Calculations on Sc on Al's site next to interstitial N in wurtzite AlN (P63mc) (charge +1, spin 1, about Cs symmetry, nucleus: Al with 4 N at 1.83 to 1.86 Å, 1.83 Å from the atom with the most spin) with r2SCAN on HSE06 geometries (remark: the isotropic part lacks core polarization) yield an a_iso(²⁷Al) of 12.2 MHz and a ²⁷Al dipolar hyperfine coupling b (A∥ = a_iso + 2b) of 4.49 MHz.